Formula & Symmetry & System & Theory & Result \\
\hline
AlAs$_2$Ga$_2$Sb & #156 & - & PET-OMat-S (machine-learned potential) & stiffness matrix element C44 29.87 GPa; Poisson's ratio (Hill) 0.246; empirically estimated Vickers hardness 4.913 GPa; isotropic aggregate V$_P$ 4.547 km/s; transverse acoustic velocity v$_T$ in polycrystalline form 2.640 km/s; θ$_D$^el 294.5 K \\
HgPbS$_2$ & #115 & at a pressure of 1.5 GPa & hybrid DFT (HSE06) & calculated lowest direct band-gap energy E$_{dir}$ 1.641 eV \\
AlMgYZn$_2$ & #119 & - & DFT (PBEsol) & near-Fermi-level density of states (DOS, window half-width ≈ 0.2 eV) 0.464 states/eV per atom; Hill shear modulus 39.39 GPa; modulus of elasticity (Hill average) 100.2 GPa; stiffness matrix element C11 111.0 GPa; stiffness matrix element C12 50.94 GPa; stiffness matrix element C13 55.03 GPa \\
Al$_3$BN$_4$ & #215 & under biaxial strain of -0.5% in the (110) plane & DFT (PBEsol) & minimum optical phonon frequency ω$_{min}$ at the Γ point (imaginary modes negative) 330.7 cm⁻¹; direction-averaged optical dielectric constant 4.881; orientationally averaged refractive index in the long-wavelength limit 2.209 \\